Ho5SiSe5 (#12) | linear response in r²SCAN | electron-phonon coupling λ in r2SCAN, with any correction for spin-orbit coupling 0.19
CaAg2Si2 (I4/mmm) | linear response in r²SCAN | electron-phonon coupling λ in r2SCAN, with any correction for spin-orbit coupling 0.25
Y8C3OS4 (R-3m) | linear response in r²SCAN | electron-phonon coupling λ in r2SCAN, with any correction for spin-orbit coupling 0.29
Ca4RhIn (#2), spin-orbit: if heavy | linear response in r²SCAN | electron-phonon coupling λ in r2SCAN, with any correction for spin-orbit coupling 0.24
MgAg2In (#225) | linear response in r²SCAN | electron-phonon coupling λ in r2SCAN, with any correction for spin-orbit coupling 0.31
Ba7Cu5 (#12) | linear response in r²SCAN | electron-phonon coupling λ in r2SCAN, with any correction for spin-orbit coupling 0.51
BaPd5 (#191) | linear response in r²SCAN | electron-phonon coupling λ in r2SCAN, with any correction for spin-orbit coupling 0.38
antiperovskite La3InN | linear response in r²SCAN | electron-phonon coupling λ in r2SCAN, with any correction for spin-orbit coupling 0.33
YMoB3 (P21/m) | linear response in r²SCAN | electron-phonon coupling λ in r2SCAN, with any correction for spin-orbit coupling 0.22
Y2MgNi2 (#127), spin-orbit: if heavy | linear response in r²SCAN | electron-phonon coupling λ in r2SCAN, with any correction for spin-orbit coupling 0.42
NbGaSi (#63) | linear response in r²SCAN | electron-phonon coupling λ in r2SCAN, with any correction for spin-orbit coupling 0.18
CaSc4Rh5 (#123) | linear response in r²SCAN | electron-phonon coupling λ in r2SCAN, with any correction for spin-orbit coupling 0.08